Calculated properties

| compound | system | method | remark | result |
|---|---|---|---|---|
| O at the Ir(111)/TiN(111) coincidence interface with Ti-terminated TiN | most stable site, one solute atom per 1.02 nm², matched at 16:13 surface cells, rotated by 13.9°, TiN strained by 0.8% and 0.8% | r2SCAN | an idealized interface, with no sites tried inside the TiN | shortest O-Ti distance from the solute 1.88 Å; shortest O-Ir distance from the solute 1.94 Å; shortest O-N distance from the solute 2.49 Å; Bader charge of the O solute -1.18 e; Voronoi volume of the O solute 9.5 Å³ |
| interfacial O at coincident Mo(110)/Ti(0001) | most stable site, one solute atom per 1.05 nm², matched at 15:14 surface cells, rotated by 0.4°, Ti strained by 1.4% and -0.6% | r2SCAN | an idealized interface, with no sites tried inside the Ti; the partner has distorted; a lower, rearranged form isn't counted | shortest O-Ti distance from the solute 1.98 Å; shortest O-Mo distance from the solute 2.29 Å; Voronoi volume of the O solute 9.4 Å³ |
| O at the Rh(111)/TiN(111) coincidence interface with Ti-terminated TiN | most stable site, one solute atom per 1.00 nm², matched at 16:13 surface cells, rotated by 13.9°, TiN strained by -0.4% and -0.4% | r2SCAN | an idealized interface, with no sites tried inside the TiN | shortest O-Ti distance from the solute 1.97 Å; shortest O-Rh distance from the solute 2.24 Å; shortest O-N distance from the solute 2.63 Å; Bader charge of the O solute -1.19 e; Voronoi volume of the O solute 9.5 Å³ |
| interstitial O at the Si-terminated CoSi₂(111)/Ti(0001) coincidence interface | most stable site, one solute atom per 0.86 nm², matched at 7:12 surface cells, rotated by 10.9°, Ti strained by -2.2% and -2.2% | r2SCAN | an idealized interface, with no sites tried inside the Ti; the partner has distorted; the host has moments that may be an artifact; the interface was relaxed in a higher electronic state | shortest O-Ti distance from the solute 2.10 Å; Voronoi volume of the O solute 9.6 Å³ |